Computed values

According to PET-MAD-S 1.6 (machine-learned potential), TaW₂CN₂ [P-6m2, No. 187] has a heat of formation of -0.59 eV per atom.